Compound	Symmetry	Case	Theory	Remark	Result
TiMo3	P21/m	(010) surface, 6.6 Å film	GGA-PBEsol	-	workfunction 4.69 eV
IrO2	Pa-3	-	LDA	doubtful: the average over energy may be far from the value at the Fermi level itself, and can even change the other way	average DOS within approximately ±0.4 eV of the Fermi level 0.621 states/eV per atom
tetragonal CsPb$_{2}$F$_{5}$	I4/mmm	(100) facet, d$_{slab}$ = 4.7 Å	HSEsol	doubtful: the cells may differ in a second way, such as a distortion that only some of them made, so their differences needn't come from the stated change	calculated band-gap energy 5.75 eV
orthorhombic WPd$_{4}$Au	Pmmm	-	EAM (force field)	without LO-TO splitting	highest optical phonon frequency at Γ 186 cm^-1